Calculated properties

r²SCAN run on La₂CH₂ in I4̄m2, No. 119, external pressure of 6 GPa finished: atomic volume = 22.2 Å³/atom